Computed values

1. RuF₅ adsorbed on Ru/Si-terminated CsCl-type RuSi(110) precovered with 4.1 I per nm², surface cell area 0.97 nm²: rev-vdW-DF2 (remark: the surface itself rearranges; an adsorbed state may be short-lived; it may split as it lands) d(Ru_ads–Si_surf), shortest 2.41 Å, nearest-neighbour distance from adsorbate Ru to surface Ru 2.89 Å, d(F_ads–Si_surf), shortest 1.76 Å, d(F_ads–Ru_surf), shortest 2.13 Å, maximum Ru-F bond length within the adsorbate 2.07 Å